Substitutional nitrogen on the oxygen site (6-fold site) in antiferrodistortive strontium titanate (16.7% N-doped) was studied in DFT-PBEsol, where its net μ_spin per cell equals 1 μ_B and its highest spin magnetic moment among all atomic sites equals 0.481 μ_B.
Substitutional indium on the mercury site (site 1 of 3) in orthorhombic Hg5Zn2Te7 (F222, #22) (1-in-10 replacement) was studied in DFT-HSE06, where its calculated energy gap between occupied and unoccupied states equals 0.000 eV.
Within MACE-MPA-0 (machine-learned potential), Sb substituting for Se in plumboselite (Pb3SeO5) (Cmc21) (1 in 4) (remark: doubtful: it includes the strain energy of another functional's geometry) is found to have a ΔE_sub of -0.31 eV.
Within HSE12s, a neutral O interstitial in La2Pd3AuAs4 (P-4m2) (30-atom cell) is found to have a DOS within ~0.4 eV of E_F of 0.264 states/eV per atom.
Within DFT-r2SCAN, tetragonal Ba2Ta5O9 (P4/mmm, #123) is found to have an a-axis lattice constant of 4.175 angstrom and a unit-cell edge length c of 12.22 angstrom.
Within LDA (VWN), rhombohedral Rh3In4(0001) (R-3m, #166) (21.7 Å thick layer) (remark: doubtful: it includes the strain energy of another functional's geometry) is found to have a surface energy per unit area of 1.21 J/m2.
A neutral palladium vacancy in cubic MgScPdNi (F-43m, #216) (32-atom simulation cell) was studied in DFT-HSE06, where its DOS within ~0.4 eV of E_F equals 0.484 states/eV per atom.
Within SCAN, tetragonal VCr2Mn3 (P4/mmm, #123) (remark: doubtful: a missing or small moment may come from starting with too little spin, or none) is found to have a DOS within ~0.4 eV of E_F of 1.178 states/eV per atom.
Substitutional nickel on the platinum site (site 3 of 3) in orthorhombic Sr2CaPt4Ga3 (C222, #21) (1-in-12 replacement) was studied in DFT-r2SCAN, where its DOS within ~0.4 eV of E_F equals 0.474 states/eV per atom.
Within optB88-vdW, the (10-10) surface of CaAu2In (P63/mmc) (8.1 Å film) is found to have a calculated band gap of 0.00 eV.
Within DFT-PBEsol, Ge substituting for As in Co2AsO4Cl (P21/m) (1 in 4) is found to have a net μ_spin per cell of 25 μ_B and a highest spin magnetic moment among all atomic sites of 2.519 μ_B.
Within DFT-r2SCAN, a neutral nitrogen vacancy in hexagonal SrCaNI (P-6m2, #187) (32-atom simulation cell) is found to have a net μ_spin per cell of 1 μ_B and a highest spin magnetic moment among all atomic sites of 0.069 μ_B.
Within r2SCAN+rVV10, cubic Ti3Ga2N(001) (P4_132, #213) (5.1 Å thick layer) is found to have a calculated band gap of 0.00 eV.
A neutral hafnium vacancy in rhombohedral Hf2V3Fe (R-3m, #166) (24-atom simulation cell) was studied in DFT-HSE06, where its DOS within ~0.4 eV of E_F equals 0.756 states/eV per atom.
Substitutional silicon on the gallium site in tetragonal Hf2TiGa2 (P4/mbm, #127) (1-in-12 replacement) was studied in DFT-PBEsol, where its DOS within ~0.4 eV of E_F equals 0.979 states/eV per atom.
Within DFT-PBEsol, tetragonal SnGe2 (I4_1/amd, #141) is found to have a cell volume per atom of 26.7 A^3/atom.
Within optB88-vdW, orthorhombic Rb2CuTaSe4(010) (Fddd, #70) (10.4 Å thick layer) (remark: doubtful: it includes the strain energy of another functional's geometry) is found to have a surface energy per unit area of 0.37 J/m2.
monoclinic LuAlTa2O8 (P2, #3) was studied in DFT-HSE06, where its calculated band gap equals 5.25 eV.
Within MACE-MPA-0 (machine-learned potential), the neutral oxygen interstitial in cubic AgCuAl6 (Fm-3m, #225) (relative to the pure elements, supercell of 32 atoms) is found to have an E_f of -3.75 eV.
Within DFT-r2SCAN, orthorhombic InAu2Bi (Pmma, #51) is found to have a DOS within ~0.4 eV of E_F of 0.388 states/eV per atom.
The (100) surface of La2AlSi (P21/m) (11.7 Å film) was studied in AM05, where its DOS within ~0.2 eV of E_F equals 1.166 states/eV per atom.
Within DFT-r2SCAN, substitutional molybdenum on the niobium site (next to 2 As and 4 P) in triclinic TaNb3As2P2 (P1, #1) (1-in-9 replacement) is found to have a calculated energy gap between occupied and unoccupied states of 0.000 eV.
rhombohedral SrPuO4 (R-3m, #166) was studied in PBEsol+SOC (remark: doubtful), where its DOS within ~0.2 eV of E_F equals 0.620 states/eV per atom.
tetragonal CrGeO4(100) (I4_1md, #109) (9.3 Å thick layer) was studied in r2SCAN+rVV10, where its magnetization M equals 0.33 Bohr magnetons per atom.
Within r2SCAN+rVV10, substitutional gold on the platinum site (11-fold site) in tetragonal MnPt5P (P4/mmm, #123) (1-in-20 replacement) (remark: doubtful) is found to have a net μ_spin per cell of 19.12 μ_B.
Within PET-OMat-S (machine-learned potential), rhombohedral Co3Ni2Cu3 (R3m, #160) is found to have a single-crystal elastic constant C44 of 63.48 GPa and a Hill-averaged Poisson ratio of 0.307.
Within DFT (LDA), tetragonal CsKIn3 (I4/mmm, #139) (remark: doubtful: it includes the strain energy of another functional's geometry) is found to have an energy of mixing ΔE_mix (reference states: Cs2In3 and K2In3, both in space group I4/mmm) of 13.80 meV/atom.
Within HISS, orthorhombic GdPd2Si(100) (Pnma, #62) (7.3 Å thick layer) is found to have a calculated band gap of 0.00 eV.
A neutral chromium vacancy in rhombohedral Cr3Se8 (R-3, #148) (33-atom cell, Se-rich growth conditions) was studied in DFT-PBEsol, where its E_f equals 0.90 eV.
hexagonal MgZr6Bi2(10-10) (P-62m, #189) (6.7 Å thick layer) was studied in DFT-PBEsol, where its vacuum work function equals 3.73 eV.
Substitutional palladium on the platinum site in orthorhombic Mo5RuPtAl (Pmm2, #25) (1-in-4 replacement) was studied in DFT-HSE06, where its ΔE_sub equals 0.85 eV.
Within DFT-r2SCAN, orthorhombic CuNi5In2 (Amm2, #38) is found to have a ρ of 9.506 g cm⁻³, an average nearest-neighbor distance of 2.521 angstrom, an a-axis lattice constant of 4.209 angstrom, a b-axis lattice constant of 5.357 angstrom, a unit-cell edge length c of 9.089 angstrom and an average distance from Cu to its 12 nearest neighbors of 2.622 angstrom.